LaNiO6I (11-20) surface (P312), d_slab = 5.2 Å | GGA-PBEsol | maximum local spin moment 0.954 μB
Mo2Ru3Ni (P-6m2), (11-20) surface, 5.4 Å film | r²SCAN (remark: doubtful) | surface formation energy 2.75 J m⁻²
HfTa3Si2 (110) surface (Fmm2), d_slab = 4.4 Å | HISS+SOC | DOS near E_F (about ±0.2 eV) 0.531 states/eV per atom
TaNb2W2Mo (Amm2) | r²SCAN+SOC | DOS near E_F (about ±0.2 eV) 0.629 states/eV per atom
O2I (P21/c), neutral I vacancy (4-fold site), 24-atom cell | r²SCAN+D3(BJ) | total magnetization of the cell 1 μB | maximum local spin moment 0.256 μB
WMo9 (110) surface (P4/mmm), d_slab = 6.6 Å | HSE12 (remark: doubtful: it includes the strain energy of another functional's geometry) | surface formation energy 3.53 J m⁻²
Sn2Ge2S3Se5, Ga dopant on a Ge site (next to 2 S and 4 Se) in a sheet, 1 of 4 replaced | GGA-PBEsol (remark: doubtful) | workfunction 6.06 eV
YbNi4P2 (P42/mnm), neutral Ni monovacancy, 28-atom cell, chemical potentials of the pure elements | LDA (remark: doubtful: it includes the strain energy of another functional's geometry) | ΔE_f 1.86 eV